At the GGA-PBE level, Sm$_5$Co$_2$Ni$_{15}$Ge$_8$ in Amm2, orthorhombic shows an E$_f$ of -0.50 eV per atom.